When F on S's site in Cd5SeS4 (space group R3m) (site 3a at 0 0 0.25) is calculated with r²SCAN+rVV10 with HSE06 band edges (remark: further charges may be stable), the transition level ε(+1/-1) measured from the VBM is 1.65 eV and the transition level ε(+1/-1) measured down from the CBM is 0.06 eV.